With r2SCAN meta-GGA, we obtain for a (102)-oriented tetragonal Ba2V2O5 surface (P4/mmm) a surface energy of 0.68 J/m².
Calculations on a (0001)-oriented trigonal SrInGeH surface (P3m1) with r2SCAN meta-GGA yield a surface energy of 0.54 J/m².